DFT results

## FeB-type zirconium monogermanide
r²SCAN+rVV10 results
interfacial adhesion work with MgO(001) computed using r2SCAN+rVV10: 0.73 J/m^2
interfacial energy with MgO(001) (r2SCAN+rVV10): 1.98 J/m^2
Wad/W_coh with MgO(001) (r²SCAN+rVV10): 0.25

## NiCo3 (space group Pm-3m, #221), partner: MgO(001), face: (1 0 0)
r²SCAN+rVV10 results
interfacial adhesion work with MgO(001) computed using r2SCAN+rVV10: 0.96 J/m^2

## RhLa2 (space group R-3m, #166)
r²SCAN+rVV10 results
remark: relaxed again to a c axis 7% shorter than its try's
interfacial adhesion work with MgO(001) computed using r2SCAN+rVV10: 0.43 J/m^2

## B2 HfCo (space group Pm-3m)
r²SCAN+rVV10 results
interfacial adhesion work with MgO(001) computed using r2SCAN+rVV10: 1.66 J/m^2
interfacial energy with MgO(001) (r2SCAN+rVV10): 2.10 J/m^2
Wad/W_coh with MgO(001) (r²SCAN+rVV10): 0.33

## RuLaSi (space group P4/nmm, #129)
r²SCAN+rVV10 results
interfacial adhesion work with MgO(001) computed using r2SCAN+rVV10: 0.54 J/m^2
interfacial energy with MgO(001) (r2SCAN+rVV10): 1.31 J/m^2
Wad/W_coh with MgO(001) (r²SCAN+rVV10): 0.46

## Hf6ScN8 (space group Fm-3m, #225)
r²SCAN+rVV10 results
interfacial adhesion work with MgO(001) computed using r2SCAN+rVV10: 1.28 J/m^2

## GaSc5Te4 (space group I4/m, #87)
r²SCAN+rVV10 results
interfacial adhesion work with MgO(001) computed using r2SCAN+rVV10: 0.70 J/m^2
interfacial energy with MgO(001) (r2SCAN+rVV10): 1.19 J/m^2
Wad/W_coh with MgO(001) (r²SCAN+rVV10): 0.56

## Zn3MoZr4 (space group Im-3m, #229), partner: MgO(001)
r²SCAN+rVV10 results
interfacial adhesion work with MgO(001) computed using r2SCAN+rVV10: 1.01 J/m^2
Wad/W_coh with MgO(001) (r²SCAN+rVV10): 0.23